Compound & Symmetry & Case & Method & Cell volume per atom [Å³/atom] \\
\hline
monoclinic Bi3 La4 Te1 & P2/c & +0.5% biaxial strain in the (100) plane & r2SCAN meta-GGA & 36.4 \\